First-principles data

Task: estimate the one-shot HSE06 on r2SCAN+rVV10 orbitals and geometries result for a vacuum-separated ZrO2 (100) slab containing 6 cation planes and constructed from the non-centrosymmetric orthorhombic structure (space group Pca2_1) (polar axis: c, biaxial strain: +3%, adsorbates: none) (remark: not checked against measurements).
Answer: total energy of the uncleaved crystal at matching strain relative to that of undeformed monoclinic bulk (space group P21/c) 154.4 meV per cation

Q: What does HSE06 on r2SCAN+rVV10 geometries give for a vacuum-separated Hf0.5Zr0.5O2 (010) slab containing 6 cation planes and constructed from the non-centrosymmetric orthorhombic structure (space group Pca2_1) (P ∥ c, alternating Hf/Zr planes, ε_biaxial = +1.5%, clean) (remark: not checked against measurements)?
A: The total energy of the uncleaved crystal at matching strain relative to that of undeformed monoclinic bulk (space group P21/c) is 84.8 meV per cation.